Calculated properties

formula, case, theory, Ek of TiH normal to the surface (t = 107.63 fs) [eV], Ek of TiH normal to the surface (t = 139.13 fs) [eV], Ek of TiH normal to the surface (t = 176.63 fs) [eV], Ek of TiH normal to the surface (t = 218.63 fs) [eV]
"initially bare TiN(100), then modified (added H: 11.2 per nm²)", "recoil ejection of TiH from the surface, kick along the outward normal to the group TiH as a whole, which has 4 Ti-N and 1 Ti-H bonds to the surface and whose Ti lies 2.67 Å below the highest atom, 0.71 nm² cell at 0 K, one trajectory after a recoil of 8.857 eV", r2SCAN molecular dynamics, 0.74, 0.52, 0.41, 0.32